Calculated properties

[r2SCAN] orthorhombic Ni2 Ru1 Ta1 (space group No. 63): bulk elastic modulus = 257 GPa
[r2SCAN+rVV10] CsPt2Te3 (space group R-3m): bulk elastic modulus = 27 GPa
[r2SCAN] LaP2 (space group Cc): bulk elastic modulus = 71 GPa
[r2SCAN] FePd6Au (space group Fm-3m): bulk elastic modulus = 183 GPa
[r2SCAN+rVV10] EuMgPd (space group Pnma): bulk elastic modulus = 56 GPa
[r2SCAN] FeSi-type RhSn: bulk elastic modulus = 160 GPa
[PBEsol] triclinic Ni7 Pt1 Si8 (space group No. 2): bulk elastic modulus = 186 GPa
[r2SCAN] rhombohedral Ga3 Ti1 Zn3 (space group No. 166): bulk elastic modulus = 92 GPa
[r2SCAN] Pd8Ge3 (space group P-3): bulk elastic modulus = 169 GPa
[r2SCAN] Li2SrMg10 (space group Fmmm): bulk elastic modulus = 31 GPa
[r2SCAN] orthorhombic Co3 Ga4 Ru1 (space group No. 47): bulk elastic modulus = 179 GPa
[r2SCAN] FeB-type titanium monosilicide (space group No. 62): bulk elastic modulus = 155 GPa